Computed values

When Gd2Mn2Si5Ge (Amm2, orthorhombic) is calculated with HSE03, the net spin moment is 1.92 Bohr magnetons per atom.
We ran DFT-PBEsol on Sc6ZnHg2Al3 (Cmmm, orthorhombic) and found that its bulk modulus is 84 GPa.